- PbZrCaBaO6 (Cm, monoclinic), 1 + 1 superlattice: DFT-HSE06 average distance d_avg from Ba to the 12 nearest atoms 2.961 Å, average distance d_avg from Ca to the 12 nearest atoms 2.943 Å